Simulation summary

HSE06 gives Ta5Mo3 [P4/mmm] a lowest optical-branch frequency at the BZ center (negative for an imaginary mode) of -27.11 1/cm.